SiGe (Pnnm); mBJ; calculated E_gap 1.14 eV [experimental value: Si0.5Ge0.5 (alloy, amorphous): optical gap 1.43 eV (film, hydrogenated a-Si,Ge:H, about 50 at.% Ge, magnetron sputtered, Tauc plot)]
Cu2HfIn2Ni2Ti (I-4); r²SCAN; calculated E_gap 0.00 eV
Al2SSe2 (Cc), on the lattice of Ga2SSe2; HSE; calculated E_gap 3.69 eV
HfS6Sn2, 2D sheet, +4.8% biaxial strain in its plane; LDA; calculated E_gap 0.82 eV